With transition-state theory on rev-vdW-DF2//r2SCAN+rVV10, we obtain for the reaction HfCp(NMe2)3 → C11H22HfN3* + H* (by C-H scission; HfCp(NMe2)3 = (cyclopentadienyl)tris(dimethylamido)hafnium) at a full inhibitor layer of aniline (bound by aniline → C6H6N* + ½ H2; 1.9 per nm²) on bare Ru(0001) (1.57 nm² cell, gas at 10 Pa) (remark: not checked against measurements; with estimated vibrations) an Arrhenius parameter E_a for the rate constant from the adsorbed state at 250 °C of 0.48 eV, a log k (base 10, k in s⁻¹) for the surface reaction from the adsorbed state at 250 °C of 3.7, a log10 of the rate constant of the reverse reaction in s⁻¹ at 250 °C of 5.2 and a base-10 logarithm of the reactive sticking coefficient, 250 °C of -7.4. With LAK on r2SCAN geometries, we obtain for an O atom (bonded to 3 Ga; 3.94 Å from the defect) at an O vacancy holding two H (charge 0; as two H on metals; the missing O was bonded to 1 In and 3 Ga; nearest metals Ga at 2.1 Å, Ga at 2.1 Å, In at 2.3 Å, Ga at 2.8 Å and In at 3.5 Å) in amorphous In-Ga oxide (In:Ga = 1:5) (remark: such values missed their lab check; a learned potential made the glass) a ¹⁷O quadrupole coupling C_Q (eQV_zz/h) of 5.22 MHz. Calculations on AlN (aluminium nitride) (space group P6_3mc, hexagonal) (WZ phase, relaxed [2-1-10] tensile test, constant P = −2 GPa, σ and ε referenced to the hydrostatic state) with r2SCAN yield a strain enthalpy at 1% tensile strain of 1.1 meV atom⁻¹, a strain enthalpy at 2.5% tensile strain of 6.7 meV atom⁻¹, a strain enthalpy at 5% tensile strain of 25.7 meV atom⁻¹, a strain enthalpy at 7.5% tensile strain of 55.2 meV atom⁻¹, a strain enthalpy at 10% tensile strain of 93.4 meV atom⁻¹ and a strain enthalpy at 12.5% tensile strain of 138.7 meV atom⁻¹. With rev-vdW-DF2, we obtain for a 4-atom Ru cluster on α-cristobalite SiO2(101) at 4.9 F nm⁻² (lowest total energy among the structures sampled, no cluster-surface reaction) (remark: the same calculation in r2SCAN+rVV10 missed its lab check; rests on an intact structure that is metastable against reacting with the surface; a cluster reacted with the surface in this method; the flat form may be barely stable, or a saddle) a formation energy per atom with respect to bulk metal of 3.74 eV, a per-atom atomisation energy of the adsorbed cluster into gas-phase atoms, leaving the clean slab of 3.42 eV and a dissociation energy into adsorbed 2-atom and 2-atom clusters of 5.16 eV. With r2SCAN-D4//ωB97X-D3(BJ), we obtain for the gas-phase dissociative ionization e⁻ + ZrMeF2 → ZrMeF⁺ + F + 2 e⁻ (remark: not checked against measurements) an E_th (thermochemical, 0 K) of 13.57 eV. With HSE06 (relaxed in HSE06), we obtain for interstitial H in amorphous InGaZnO4 of low density (5.24 g/cm³) (remark: a learned potential made the glass; not checked against measurements; the RPA puts such levels lower in energy) a SD over samples of ε(+1/-1) (most stable site for each charge, hydride only at q = -1) of 0.14 eV. With r2SCAN+rVV10//rev-vdW-DF2, we obtain for NH2* dissociation to NH* + H* over Si-terminated TiSi(210) (lattice constants b < c < a) (remark: not checked against measurements) an energy of reaction with all species adsorbed separately of -0.47 eV. Calculations on Ag3 cluster adsorbed on clean MgO(100) (not reacted with the substrate) with r2SCAN+rVV10 (remark: this method missed its lab check; the flat form isn't level) yield an energy of the heaped or upright form less the flat-lying form of -0.18 eV. Calculations on an O atom (bonded to 3 In and 1 Zn at 2.11 to 2.14 Å) in amorphous 5:1:6 indium-gallium-zinc oxide (sample 4, generated by quenching, no defect introduced) with r2SCAN (remark: such values missed their lab check; a learned potential made the glass) yield a ¹⁷O quadrupole coupling C_Q (eQV_zz/h) of -3.71 MHz and an electric field gradient asymmetry parameter of 0.66. With r2SCAN+rVV10, we obtain for the 180° domain wall on (010) in polar orthorhombic (Pca21) Hf0.944Ti0.056O2 (continuous tetragonal order, polar layers lined up across the wall, single disorder realization, 216 sites) a mean bond length d_av of Hf away from the domain wall of 2.142 angstrom, a mean bond length d_av of Ti away from the domain wall of 2.077 angstrom and a mean bond length d_av of Hf in the domain-wall layer of 2.160 angstrom. Calculations on the reaction SiH2CH3* → SiH* + CH4(g) (elimination from an adsorbed fragment; the group's CH3 leaves with one of its own H atoms) at the two atoms of one dimer (Si-SiH2CH3 and Si-H) on H-terminated Si(001)-(2×1) except at the reaction site (lateral cell area of 2.36 nm²) with rev-vdW-DF2//r2SCAN+rVV10 (remark: not checked against measurements) yield an E_rxn to fully separated products of 1.64 eV, a ΔE_rxn (adsorbed products, before desorption) of 1.52 eV and a desorption energy of the gaseous product of 0.11 eV. Calculations on the F_i–H_i pair in wurtzite gallium(III) nitride (space group P6_3mc, hexagonal) (Cs-symmetric defect, net charge 0) with HSE06 at r2SCAN's lattice yield a length of the defect's H-N bond of 1.004 angstrom, a H···A distance (A = nearest acceptor faced by the defect H, here F) of 1.884 angstrom and a length of the defect's F-H bond of 1.884 angstrom. Calculations on initially clean monoclinic ZrO2(-111) with 0.8 HBr per nm² adsorbed (A = 1.33 nm² per surface cell) with r2SCAN+rVV10 (remark: from a provisional projection) yield an average Zr-O back-bond ICOHP before surface modification (bonds that stay intact, surface Zr that receives 1 added Br) of -4.45 eV and an ICOHP_avg,after of retained Zr–O back bonds for surface Zr coordinated by 1 added Br of -3.96 eV. With transition-state theory on optB88-vdW//r2SCAN+rVV10, we obtain for Mo(CO)6 adsorbed on a full inhibitor layer of trimethoxy(phenyl)silane (bound by SiPh(OMe)3 → SiC9H13O3* + ½ H2; 1.3 per nm²), less one molecule per cell, on pristine Mo(110) (slab cell with a surface area of 1.54 nm²) (remark: not checked against measurements; the adsorbed molecule has taken so much charge that it has all but reacted; with estimated vibrations) a molecular desorption activation energy from the local Arrhenius slope at 250 °C of 4.70 eV, a log10 of the rate coefficient for molecular desorption in s⁻¹ at 150 °C of -35.5, a log10 of the rate coefficient for molecular desorption in s⁻¹ at 250 °C of -24.8 and a log10 of the rate coefficient for molecular desorption in s⁻¹ at 350 °C of -17.5. Calculations on the In solute–vacancy exchange jump into a neighboring Al site of Al (aluminium) (space group Fm-3m, cubic) (jump vector (0, 0.5, 0.5) in fractional coordinates, jump length 2.83 Å) with LAK + a wind-force scattering model (remark: the same calculation in r2SCAN missed its lab check) yield an electron-wind coefficient K = Z*_wind ρ for current along the jump (negative for a push along the electron flow) of -69 micro-ohm cm. With B3LYP-D4/C-PCM with 12 explicit outer waters, we obtain for [Sn(HO2)(OH)4(H2O)]⁻ in aqueous solution (octahedral, singlet, ligand bound by 1 O, protonated at O; ligand, in any protonation state: peroxide) a mean length of the bonds between Sn and ligand O of 2.149 angstrom, an average Sn–OH bond length of 2.065 angstrom, a mean Sn–O(water) bond distance of 2.200 angstrom, a number of solute–outer water hydrogen bonds with the solute as donor of 6 and a number of H-bonds accepted from outer-shell waters of 10. Calculations on TiCl4 adsorbed on a full inhibitor layer of acetylacetone (enol) (bound by Hacac + NH2* → C5H7O2* + NH3; 3.4 per nm²) on amorphous Si3N4 with 4.3 NH2 and 4.3 NH per nm² (1.16 nm² cell) with HSE06-D3(BJ)//r2SCAN+rVV10 (remark: not checked against measurements; one patch of a glass that a learned potential made; the slab has a lower form) yield an E_ads of the molecule (negative = bound) of -1.09 eV. Calculations on 4H-SiC (P63mc) with a substitutional N concentration of 3.0×10²¹/cm³ (6.25% of C lattice sites) (periodic array of neutral dopants, site beside 4 Si (quasi-cubic), at the undoped r2SCAN lattice, site symmetry 3m) with r2SCAN (remark: the same calculation in HSE06 missed its lab check; another form is close in energy, and other methods may prefer it) yield a SOC-induced change in the optical effective mass (undoped host, rigid-band approximation, same electron concentration) of 0.0 %. Calculations on the reaction Ru(tmm)(CO)3 → Ru(tmm)(CO)2* + CO* (Ru(tmm)(CO)3 = tricarbonyl(trimethylenemethane)ruthenium) at a full inhibitor layer of iodoethane (bound by EtI → C2H5* + I*; 2.7 per nm²), less one molecule per cell, on pristine Cu(111) (1.48 nm² supercell, gas pressure 10 Pa) with transition-state theory on r2SCAN+rVV10 (remark: not checked against measurements; the inhibitors move aside, over an unknown barrier; with estimated vibrations) yield an Arrhenius parameter E_a for the rate constant from the adsorbed state at 250 °C of 0.09 eV, a log10 of the frequency factor for reaction of the adsorbed molecule in s⁻¹ at 250 °C of 13.0, a log k (base 10, k in s⁻¹) for the surface reaction from the adsorbed state at 250 °C of 12.1, a log10 of the rate constant of the reverse reaction in s⁻¹ at 250 °C of 8.2 and a log10 of the site-normalized forward reaction rate in s⁻¹ at 250 °C, treating the reaction as irreversible of 4.1. With optB88-vdW//rev-vdW-DF2, we obtain for CH3C(CH3)NH adsorbed on N/Ti-terminated TiN(100) (remark: the same calculation in rev-vdW-DF2 missed its lab check on binding energies) an adsorption free energy in the harmonic approximation at 200 °C and 10 Pa of 0.15 eV, an adsorption free energy in the harmonic approximation at 300 °C and 10 Pa of 0.40 eV and an adsorption free energy in the harmonic approximation at 400 °C and 10 Pa of 0.65 eV. With PBE0-D3(BJ), we obtain for the gas-phase reaction TaCl2(OH)3 → TaCl(OH)3 + Cl a DH_298 (bond dissociation enthalpy) of 414.4 kJ mol⁻¹ and a molar reaction entropy Δ_rS_m at 298 K and 1 bar of 149 J/(mol K). Calculations on B interstitial segregant at the (112)[1-10] symmetrical tilt grain boundary in C11b-type MoSi2 (solute at its minimum-energy site, area per solute 0.82 nm²) with r2SCAN yield a distance between the boron solute and its closest molybdenum neighbor of 2.17 angstrom, a distance between the boron solute and its closest silicon neighbor of 2.24 angstrom, a q_Bader of the B solute of -0.64 e and a Voronoi cell volume of the B solute of 11.1 Å3. Calculations on (La, Al) co-substituted perovskite SrTiO3 (1 La on Sr sites and 1 Al on Ti sites per 4 formula units) (lowest arrangement found, (111) film clamped to the lattice of SrRuO3, space group P1, pseudocubic axes a ≤ b ≤ c, single domain at 0 K and fixed strain) with PBEsol (remark: the same calculation in r2SCAN+rVV10 missed its lab check; functionals disagree on how polar it is; for one orientation of the dopants; seems to include a switch that may be irreversible; the cell is polar, so this may be a frozen ferroelectric's response; omits the quantum motion that keeps real SrTiO3 non-polar) yield a secant permittivity along the film normal between ±1 MV/cm of 136, an induced OOP polarization at 1 MV/cm (dielectrically stiffer sense) of 8.03 μC/cm² and a volumetric energy storage density (ESD) at 1 MV/cm across the film thickness in the stiffer bias polarity of 3.76 J/cm³. With transition-state theory on optB88-vdW//r2SCAN+rVV10, we obtain for the reaction F* + aniline → NHPh* + HF on amorphous HfO2 with 6.7 F per nm² (1.19 nm² cell, gas at 10 Pa) (remark: r2SCAN+rVV10 missed its lab check on sticking probabilities; includes a rearrangement of the surface; one patch of a glass that a learned potential made; the slab has a lower form) an Arrhenius parameter E_a for the rate constant from the adsorbed state at 250 °C of 2.15 eV and a log k (base 10, k in s⁻¹) for the surface reaction from the adsorbed state at 250 °C of -8.1. Calculations on Ge on Sc's site in cubic Sc2O3 (space group Ia-3) (on the 8a site with 6 O neighbours at a mean 2.12 Å) with DD-RSH-CAM (remark: this method missed its lab check) yield a highest stable defect charge state of 1 e and a lowest stable defect charge state of -1 e. With PBE0-D3(BJ)/SMD//B3LYP-D4, we obtain for the wet-etch step in which aqueous F⁻ with NH4⁺ cleaves the Si-Si bond of Si(OH)3-SiH3 (cluster model of Si) (1 M pre-complexed etchant, +3 explicit H2O, associative route) (remark: this method missed its lab check; the change with temperature is unreliable) a base-10 logarithm of the per-bond Eyring rate in s⁻¹ at 80 °C and a pre-associated etchant concentration of 1 mol L⁻¹ of 3.0. With r2SCAN + Boltzmann transport with a constant mean free path, we obtain for LaRu3B2 (space group P6/mmm) (r2SCAN structure) (remark: not checked against measurements) a three-axis average of the transverse orbital MR at a field-mean free path product of 100 T nm of 1.6 %, a three-axis average of the transverse orbital MR at a field-mean free path product of 1000 T nm of 39 %, a three-axis-averaged longitudinal orbital magnetoresistance at Bλ = 100 T·nm of 0.65 % and a three-axis-averaged longitudinal orbital magnetoresistance at Bλ = 1000 T·nm of 12 %. With CCSD(T)//ωB97X-D3(BJ), we obtain for gaseous Al(vinyl) (name: vinylaluminium) (remark: not checked against measurements; more diffuse functions might bind the anion more; the ion is at best metastable) an adiabatic electron affinity EA_ad of 0.14 eV and an anion vertical detachment energy of 0.15 eV. With r2SCAN+rVV10, we obtain for Pca2₁ ZrO2 with Ce on 12.5% of cation sites, the dopants filling neighbouring cation planes one after another along a (zero stress, Zr28Ce4O64 supercell, homogeneous polarization switching via the tetragonal phase) (remark: this method missed its lab check; real films switch at far lower fields) a forward-switching intrinsic E_c, from the steepest gradient of the energy–polarization path of 7.3 MV/cm and an E_c,int from the path's maximum slope, backward direction of 7.4 MV/cm. With ωB97M-V//ωB97X-D3(BJ), we obtain for the product complex of the gas-phase abstraction TiBr4 + SiCl3 → TiBr3 + SiBrCl3 (doublet) (remark: not checked against measurements) an enthalpy relative to the separated reactants at 298 K of -143.9 kJ mol⁻¹. With LAK, we obtain for Y2Au2Sn (space group P4_2/mnm, tetragonal) (DFT-r2SCAN optimised crystal structure) an areal ballistic conductance for transport normal to the (001) plane of 0.373 ×10¹⁵ S/m², an areal ballistic conductance for transport normal to the (100) plane of 0.195 ×10¹⁵ S/m², an areal ballistic conductance for transport normal to the (110) plane of 0.197 ×10¹⁵ S/m², an areal ballistic conductance for transport normal to the (101) plane of 0.324 ×10¹⁵ S/m² and an areal ballistic conductance for transport normal to the (111) plane of 0.299 ×10¹⁵ S/m². With RPBE ΔSCF on r2SCAN+rVV10 geometries, we obtain for a surface Al atom (bonded to 6 Ni and 2 Al, and to F of the adsorbate; 0.2 Å above the adsorbate-free surface's top heavy atom; one of 2 alike) beside intact adsorbed SiF4 on clean NiAl(110) surface (areal coverage of 1.08 per square nanometer) (remark: its lab check passed, but had no case like this; partly dissociated, with a bond stretched by over 18%) a XPS chemical shift of Al 2p3/2 from the substrate component of 0.59 eV.